DFT results

r2SCAN+rVV10 gives the band of the bend of GeH bonded to Ge and two Si (4 modes per cell) at the reacting site after the step Cl* + H* → HCl(g) (with one atom from each of two neighbouring top atoms that aren't dimerised (GeH-Cl and GeH-H); each site atom also has an outer H) on otherwise H-terminated Si(001)-2×1 (2.4 nm² per periodic cell) (remark: the product may have lower forms) a harmonic wavenumber (intensity-weighted mean) of 569 cm-1 and a harmonic wavenumber with D in place of H of 406 cm-1.
HSE06 at r2SCAN's lattice gives C_Si in α-quartz silica (charge 0, C2 symmetry, local vibrational mode: the highest of 6, in a phonon gap) (remark: its lab check passed, but had no case like this) a harmonic wavenumber of 1061 cm-1.